Computed values

Q: What does r²SCAN give for phosphorus trioxide(110) surface in Cmcm?
A: The surface energy is 0.02 J/m2.

Task: estimate the r²SCAN result for In<sub>4</sub>Pt<sub>2</sub>Zr<sub>5</sub>(120) surface in Pbam.
Answer: surface energy 1.52 J/m2

Q: What does r²SCAN give for GeMnPt(10-10) surface in P-62m?
A: The surface energy is 1.41 J/m2.

Task: estimate the r²SCAN result for MnMoN<sub>2</sub>(10-14) surface in P6<sub>3</sub>/mmc.
Answer: surface energy 2.19 J/m2

Task: estimate the r²SCAN result for Ru<sub>4</sub>SiSnTi<sub>2</sub>(211) surface in P4/mmm (remark: may be polar).
Answer: surface energy 2.67 J/m2

Task: estimate the r2SCAN+rVV10 result for Sb<sub>7</sub>Te(001) surface in C2/m.
Answer: surface energy 0.45 J/m2

Task: estimate the r²SCAN result for K<sub>3</sub>LaO<sub>6</sub>(210) surface in P2<sub>1</sub>3.
Answer: surface energy 0.44 J/m2

Task: estimate the r2SCAN+rVV10 result for O<sub>3</sub>RaTi(20-23) surface in P6<sub>3</sub>/mmc (remark: may be polar).
Answer: surface energy 1.49 J/m2

Q: What does r²SCAN give for the (0001) surface of LiMgScNb6O11 in P3m1 (remark: may be polar)?
A: The surface energy is 1.61 J/m2.

Task: estimate the r²SCAN result for La<sub>3</sub>N<sub>8</sub>Ta<sub>3</sub>(010) surface in P2<sub>1</sub>/c.
Answer: surface energy 1.27 J/m2

Task: estimate the r2SCAN+U result for CdF<sub>16</sub>V<sub>7</sub>(100) surface in Immm.
Answer: surface energy 0.73 J/m2

Q: What does r²SCAN give for the (011) surface of Co4SiP3 in Pm?
A: The surface energy is 1.56 J/m2.